Simulation summary

At the r2SCAN+rVV10 level, Rb$_{4}$FeSe$_{4}$ (P4$_{2}$/nmc) shows a μ_0M_s of 0.15 T and a spin polarization at E$_{F}$ of 100 %. At the r2SCAN level, MnFeZnGa (I-4m2) shows a μ_0M_s of 1.20 T and a spin polarization at E$_{F}$ of -28 %. At the r2SCAN level, MgCr2SnSe6 (R3) shows a μ_0M_s of 0.32 T. At the r2SCAN+U level, La$_{2}$Mn$_{3}$Sb$_{3}$O$_{14}$ (C2/m) shows a μ_0M_s of 0.17 T. At the r2SCAN level, MnRhGe (Pnma) shows a μ_0M_s of 1.02 T and a spin polarization at E$_{F}$ of -3 %. According to r2SCAN+U, ordered MgW$_{0.5}$Mo$_{0.5}$O$_{3}$ (P2$_{1}$/c) has a μ_0M_s of 0.43 T. At the r2SCAN level, V$_{2}$Mn$_{12}$P$_{7}$ (P-6) shows a μ_0M_s of 0.21 T and a spin polarization at E$_{F}$ of -66 %. According to r2SCAN, Cu$_{2}$(SO$_{4}$)$_{3}$ (R-3) has a μ_0M_s of 0.23 T.